Simulation summary

- unsupported (100) nanosheet comprising 8 cationic layers of t-ZrO2 (P42/nmc), Miller indices referred to a 3.6 × 3.6 × 5.2 Å cell, 3 H2O adsorbed per 37 Å² surface cell on each side: LDA on r2SCAN+rVV10 geometries (remark: not checked against measurements) energy relative to the bulk monoclinic (P21/c) phase and free H2O at 0 K -80.6 meV per cation, energy of the crystal that it was cut from relative to the bulk monoclinic (P21/c) phase 54.7 meV per cation